DFT results

r²SCAN ΔSCF on r²SCAN+rVV10 geometries run on bare Mo(110) surface, C atom (bonded to 2 H, N and C) of intact adsorbed HNEtMe, coverage 0.89 per nm² (remark: its lab check passed, but had no case like this) finished: C 1s binding energy (referenced to the Fermi level, calibrated to one measured line) = 286.06 eV
r²SCAN ΔSCF on r²SCAN+rVV10 geometries run on bare monoclinic ZrO2(-111), C atom (bonded to 3 H and C; one of 3 alike) of intact adsorbed dicobalt hexacarbonyl tert-butylacetylene, coverage 0.75 per nm² (remark: its lab check passed, but had no case like this; at best metastable, as a reacted form is lower) finished: C 1s core ionization energy (relative to the vacuum level of the surface with no adsorbate, calibrated using one experimental peak) = 289.35 eV
r²SCAN ΔSCF on r²SCAN+rVV10 geometries run on bare β-Si3N4(10-10), C atom (in C6H17HfN3; bonded to 3 H and N; 4.6 Å above the adsorbate-free surface's top heavy atom; one of 3 alike) of reacted Hf(NMe2)4 (split into C6H17HfN3 (on N and Si), H (on N) and C2H6N (on Si)), coverage 0.76 per nm² (remark: its lab check passed, but had no case like this; other products may be lower) finished: C 1s core ionization energy (relative to the vacuum level of the surface with no adsorbate, calibrated using one experimental peak) = 292.38 eV
r²SCAN ΔSCF on r²SCAN+rVV10 geometries run on amorphous SiO2 with 4.1 F per nm², C atom (in CF2; bonded to 2 F, and to O and Si of the surface) of reacted CF2 (inserted into a surface Si-O bond), coverage 0.69 per nm² (remark: its lab check passed, but had no case like this; one small patch, and a learned potential made the glass; the surface is metastable, as it has a lower form; other products may be lower) finished: C 1s core ionization energy (relative to the vacuum level of the surface with no adsorbate, calibrated using one experimental peak) = 296.66 eV
HSE06 ΔSCF on r²SCAN+rVV10 geometries run on (-111)-oriented monoclinic HfO2 after surface hydroxylation (2.3 × 10¹⁴ terminal and 2.3 × 10¹⁴ bridging OH groups/cm²), C atom (in C6H14O3V; bonded to H, O and 2 C; one of 2 alike) of the adsorbed product of the step O-H* + VO(OiPr)3 → O-VO(OiPr)2* + iPrOH, coverage 0.76 per nm² (remark: its lab check passed, but had no case like this; the product may have lower forms) finished: C 1s core ionization energy (relative to the vacuum level of the surface with no adsorbate, calibrated using one experimental peak) = 291.30 eV
RPBE ΔSCF on r²SCAN+rVV10 geometries run on bare Cu(100) surface, C atom (bonded to 3 H and C; one of 2 alike) of intact adsorbed acetylacetone (enol), coverage 0.99 per nm² (remark: its lab check passed, but had no case like this) finished: C 1s binding energy (referenced to the Fermi level, calibrated to one measured line) = 284.67 eV
HSE06 ΔSCF on r²SCAN+rVV10 geometries run on clean amorphous Al2O3, C atom (bonded to 2 O and C) of intact adsorbed acetic acid, coverage 0.90 per nm² (remark: one small patch, and a learned potential made the glass; at best metastable, as a reacted form is lower; less sure, as electrons probably drifted into a level that the hole pulls down) finished: C 1s core ionization energy (relative to the vacuum level of the surface with no adsorbate, calibrated using one experimental peak) = 296.19 eV